Computed values

compound & symmetry & functional & remark & result \\
\hline
KBCF$_{6}$ & #14 & r²SCAN & - & C–F nearest-neighbor distance 1.35 Å; B–F nearest-neighbor distance 1.40 Å; K–F nearest-neighbor distance 2.69 Å \\
Ba$_{2}$Al$_{2}$O$_{5}$ & #74 & r²SCAN & - & first-order pressure coefficient of the electronic gap 8.8 meV/GPa; calculated V(dE_g/dV) -1.12 eV; calculated logarithmic volume derivative of the minimum direct bandgap -1.12 eV; bulk modulus under hydrostatic loading 128 GPa \\
Ag$_{5}$Au$_{2}$In & #55 & r²SCAN & - & average QTAIM charge of Ag 0.06 e; average QTAIM charge of Au -0.48 e; average QTAIM charge of In 0.65 e \\
gamma-brass Cu$_{9}$Al$_{4}$ & - & r²SCAN & metallic, and in good metals electrons carry most of the heat & bulk/shear modulus ratio 1.85; longitudinal elastic wave velocity (v$_{l}$) 6.01 km s⁻¹; shear wave velocity 3.37 km s⁻¹; Debye-averaged speed of sound 3.75 km s⁻¹; Debye temperature T$_{D}$ 483 K; glass limit of κ$_{lat}$ 1.3 W/m-K \\
MgGeP & P-3m1 & r²SCAN & - & ε$_{2}$^inter(3 eV) 6.2; ε$_{2}$^inter(5 eV) 12 \\
Sr2NiTeO6 & Fm-3m & r2SCAN+U & - & average Bader volume per Sr atom 15.9 Å³; average Bader volume per Ni atom 8.3 Å³; average Bader volume per Te atom 8.0 Å³; average Bader volume per O atom 12.7 Å³ \\
MgMnPa$_{2}$O$_{8}$ & #5 & r²SCAN & - & average QTAIM charge of Mg 1.77 e; average QTAIM charge of Mn 1.99 e; average QTAIM charge of Pa 3.01 e; average QTAIM charge of O -1.22 e \\
KB$_{3}$SeO$_{7}$ & #14 & r²SCAN & - & potassium electric field gradient (V$_{zz}$) -1.31 ×10²¹ V/m²; EFG asymmetry (K) 0.95; abs(C$_{Q}$) for K 1.91 MHz; highest K NQR frequency 1.09 MHz; selenium electric field gradient (V$_{zz}$) -37.9 ×10²¹ V/m²; EFG asymmetry (Se) 0.23 \\